{"compound": "Al(C2H5)2Br adsorbed on Al/Sc-terminated Al3Sc(111)", "method": "optB88-vdW//rev-vdW-DF2", "remark": "the same calculation in rev-vdW-DF2 missed its lab check; some starts fell apart, so it may be short-lived", "adsorption energy (negative if bound) [eV]": -1.80, "formation energy (against Al(s), HBr(g), CH4(g) and H2(g)) [eV]": -0.30}
{"compound": "α-Al2O3", "space_group": "R-3c", "system": "Nb on Al's site, in its lowest form at each charge", "method": "DD-r2SCAN", "remark": "not checked against measurements", "transition level above valence band (+2/+1) [eV]": 4.43, "pressure coefficient of the transition level's height above the valence band (+2/+1) [meV/GPa]": 0, "pressure coefficient of the transition level's depth below the conduction band (+2/+1) [meV/GPa]": 50}
{"compound": "EtCpH(ads) on Ni(111)", "system": "EtCpH: 1-ethylcyclopentadiene", "method": "r2SCAN+rVV10//rev-vdW-DF2", "remark": "the same calculation in rev-vdW-DF2 missed its lab check", "adsorption energy (negative if bound) [eV]": -1.96, "formation energy (against CH4(g) and H2(g)) [eV]": 6.06}
{"compound": "LaF3(0001)", "system": "reaction La(acac)2* + F* + Hacac(g) → La(acac)3* + HF(g) at a top La atom (originally bonded to 9 F), 1.33 nm² cell", "method": "HSE06-D3(BJ)//r2SCAN+rVV10", "remark": "not checked against measurements; a state may be metastable", "reaction energy of the ligand's uptake [eV]": 0.50}
{"compound": "aqueous reaction CH3C(O)OOH + SiF3(Si(SiH3)3) → CH3COOH + SiF3(OSi(SiH3)3)", "system": "1 M in pure H2O, no dissociation, no explicit solvent waters", "method": "ωB97M-V/SMD//B3LYP-D4", "remark": "checked against only a few measurements", "Gibbs energy of reaction at 25 °C [kJ/mol]": -500.3, "electronic energy of reaction [kJ/mol]": -505.8}
{"compound": "protolytic elimination of CH3CHCH2 from Rh(CH2CHCH2)3 + HI to form Rh(CH2CHCH2)2I in the gas phase", "method": "transition-state theory with Eckart tunneling on PW6B95-D3(BJ)//ωB97X-D3(BJ)", "remark": "the same calculation in ωB97M-V missed its lab check on rates", "log10 of the rate constant in cm³ molecule⁻¹ s⁻¹ (100 °C, high-pressure limit)": -17.2, "log10 of the rate constant in cm³ molecule⁻¹ s⁻¹ (200 °C, high-pressure limit)": -16.6, "log10 of the rate constant in cm³ molecule⁻¹ s⁻¹ (300 °C, high-pressure limit)": -16.1, "log10 of the rate constant in cm³ molecule⁻¹ s⁻¹ (400 °C, high-pressure limit)": -15.7}
{"compound": "HfCl4⁺ → Cl⁺ + HfCl3 in the gas phase", "method": "ωB97M-V//ωB97X-D3(BJ)", "remark": "not checked against measurements", "dissociation energy at 0 K [eV]": 6.80}
{"compound": "reaction BF3(OH2)(g) + e⁻ → BF2(OH2)(g) + F⁻(g)", "method": "B2GP-PLYP-D3(BJ)//ωB97X-D3(BJ)", "remark": "not checked against measurements", "thermochemical threshold energy at 0 K [eV]": 3.98}
{"compound": "Ge-terminated Si(001)-(2×1), clean apart from the reaction site, with Ge as the top atomic layer", "system": "reaction SiHCl* → SiCl* + H* (decomposition of an adsorbed fragment; the group's H moves to a surface Ge atom that is bonded to its site) bridging neighbouring atoms of two dimers in one row (Ge and Ge), lateral cell area of 2.36 nm²", "method": "rev-vdW-DF2//r2SCAN+rVV10", "remark": "r2SCAN+rVV10 missed its lab check on barriers; a state with two lone dangling bonds may have a lower, spin-polarized form", "activation barrier (from the start of the path) [eV]": 0.90, "reverse barrier [eV]": 0.78}
{"compound": "dissociation of adsorbed CH3CH2CH2 into CH3CH2CH* and H* on Al-terminated RuAl(100)", "method": "RPBE//rev-vdW-DF2", "activation barrier from the adsorbed reactant [eV]": 2.02}
{"compound": "Ti at the coincidence interface of Mo(110) with Ti-terminated TiN(111)", "system": "substitutional at the most loosely packed Mo site, 0.98 nm² per solute, 14:13 supercell matching, rotation 0.8°, in-plane strain in TiN of 0.2% and -2.7%", "method": "r²SCAN", "remark": "not checked against measurements; an idealized interface, with no sites tried inside the TiN", "segregation energy from a substitutional site in bulk Mo (negative if bound) [eV]": 0.38}
{"compound": "rock salt AlN with Hf on 12.5% of the cation sites and compensating vacancies on 4.17% of the cation sites", "system": "stress-free, one quasi-random Al40Hf6N48 cell", "method": "LDA", "remark": "not checked against measurements", "lattice constant a [Å]": 4.100}
{"compound": "vacuum-separated HfO2 (100) slab containing 6 cation planes and constructed from the non-centrosymmetric orthorhombic structure (space group Pca2_1)", "system": "polar axis [001], 2 added O (peroxo) per side per 25 Å² cell", "method": "one-shot HSE06 on r2SCAN+rVV10 orbitals and geometries", "remark": "this method missed its lab check; the k-mesh can miss a band edge", "ionisation energy (from the bulk band edge, mean of both faces) [eV]": 9.89}
{"compound": "amorphous InGaZnO4 of low density (4.75 g/cm³)", "system": "Zn atom (neighbours O at 1.93, 1.95, 2.01 and 2.03 Å; nearest metal Zn at 2.81 Å; 2.49 Å from the defect) at an O vacancy (charge +1; the missing O was bonded to 2 In and 1 Ga; nearest metals In at 1.6 Å, Ga at 1.9 Å, Zn at 2.5 Å, In at 2.8 Å and Ga at 3.0 Å)", "method": "LAK on r2SCAN geometries", "remark": "not checked against measurements; a learned potential made the glass; the isotropic part lacks core polarization; this form is never the stable one in HSE06", "isotropic ⁶⁷Zn hyperfine coupling [MHz]": -15.1, "principal ⁶⁷Zn hyperfine value (smallest in size) [MHz]": -12.7, "principal ⁶⁷Zn hyperfine value (middle in size) [MHz]": -15.1, "principal ⁶⁷Zn hyperfine value (largest in size) [MHz]": -17.6}
{"compound": "trimethylchlorosilane (TMCS) adsorbed on clean Cu(100)", "system": "coverage 0.99 × 10¹⁴ cm⁻², molecular state", "method": "r2SCAN+rVV10", "net Bader charge on the adsorbate [e]": -0.02, "work function change on adsorption [eV]": -1.05}
{"compound": "loss of one Cl atom from adsorbed SiHCl3 to the W(110) surface, leaving SiHCl2* and Cl*", "method": "harmonic transition-state theory on optB88-vdW//rev-vdW-DF2", "remark": "the same calculation in rev-vdW-DF2 missed its lab check on barriers; it probably has a faster way to split; the saddle is mainly another motion than the bond's breaking", "log10 of the forward rate constant in s⁻¹ (200 °C)": 11.2, "log10 of the forward rate constant in s⁻¹ (300 °C)": 11.4, "log10 of the forward rate constant in s⁻¹ (400 °C)": 11.5, "log10 of the backward rate constant in s⁻¹ (300 °C, per site at unit coverages)": -11.4, "log10 of the reaction probability per collision from the gas (300 °C)": -0.3}